The (010) face of monoclinic Bi₂InO₄F (space group No. 12) (8.5 Å thick layer) was studied in vdW-DF-cx, where its ionization potential equals 5.54 eV.
The (100) face of tetragonal LuAgTe₂ (space group No. 113) (13.7 Å thick layer) was studied in r2SCAN+SOC, where its ionization potential equals 5.52 eV.
triclinic MgPbTeSe (space group No. 2) was studied in r2SCAN, where its hole conductivity effective mass (directional harmonic mean) equals 0.670 m_0.
Within vdW-DF3-opt2, monoclinic Ca₂PdNiAs₄ (space group No. 6) is found to have an electronic DOS in a window of about ±0.4 eV centered on the Fermi energy of 0.386 states/eV per atom.
orthorhombic Nb₂Ir₂GaBi (space group No. 43) was studied in SCAN+rVV10, where its calculated max. energy gap near E_F equals 0.764 eV and its calculated HOMO-LUMO gap equals 0.764 eV.
Sc2HfZr5N8 (space group I4/mmm) was studied in rev-vdW-DF2, where its electronic DOS in a window of about ±0.4 eV centered on the Fermi energy equals 0.305 states/eV per atom.
The (001) face of tetragonal CeTeCl (space group No. 129) (8.1 Å thick layer) was studied in PET-OMat-S (machine-learned potential), where its γ_surf equals 0.33 J m⁻².
Within SCAN, the Rh_{Ga}× defect in trigonal Sc₃Rh₂PdGa₃ (space group No. 157) (supercell size: 27 atoms, reference: pure elements) (remark: doubtful: it includes the strain energy of another functional's geometry) is found to have a formation energy of 0.67 eV.
Within PBEsol, the (112̄0) face of trigonal TaAlN₂ (space group No. 156) (9.3 Å thick layer) is found to have a γ_surf of 1.33 J m⁻².
tetragonal Mo₂Ni (space group No. 140) was studied in EAM (force field), where its polycrystalline shear modulus in the Voigt-Reuss-Hill approximation equals 128.1 GPa, its E_Hill equals 327.9 GPa, its elastic tensor component C11 equals 418.5 GPa, its elastic tensor component C12 equals 186.6 GPa, its elastic tensor component C13 equals 163.7 GPa and its elastic tensor component C33 equals 375.3 GPa.
Within vdW-DF-C09, NbPd12Al3 (space group P4/mmm) is found to have an electronic DOS in a window of about ±0.4 eV centered on the Fermi energy of 0.551 states/eV per atom.
Within PBEsol, a neutral Au-on-Si antisite in V6AuSi (space group Pm-3) (32-atom cell, from the pure elements) is found to have a formation energy of 0.96 eV.